DFT results

Formula; Space group; Functional; Result
NaTlCaCl6; P-31c; r²SCAN+rVV10; calculated minimum direct band gap with spin-orbit coupling 2.81 eV
ZrPtH; P4/nmm; r2SCAN; D(EF) 0.30 per eV per atom